Computed values

GaTaHfC (11-20) surface in P-3m1, 7.9 Å slab by r2SCAN+SOC (remark: doubtful: it includes the strain energy of another functional's geometry) => surface energy 2.54 J/m²
MgCN2 (magnesium cyanamide) in R-3m, (11-20) surface, 4.9 Å slab by r²SCAN => surface energy 0.85 J/m²
PdZrAs2 in P4/nmm, (100) surface, 9.7 Å film by optB88-vdW (remark: doubtful: it includes the strain energy of another functional's geometry) => surface energy 1.33 J/m²
Cu2Al in Cmcm, (001) surface, 10.6 Å film by WC (remark: doubtful: it includes the strain energy of another functional's geometry) => surface energy 1.54 J/m²
Zr4Hf2Sc (11-20) surface in R-3m, 7.9 Å slab by r²SCAN => surface energy 1.74 J/m²
HfCrFeAl in F-43m, (110) surface, 8.6 Å film by LDA (remark: doubtful: it includes the strain energy of another functional's geometry) => surface energy 2.71 J/m²
ZnCr4V5 (110) surface in P4/mmm, 8.2 Å slab by HISS (remark: doubtful: it includes the strain energy of another functional's geometry) => surface energy 3.04 J/m²
TiWO3 in C2/m, (100) surface, 10.4 Å film by LDA (remark: doubtful: it includes the strain energy of another functional's geometry) => surface energy 1.64 J/m²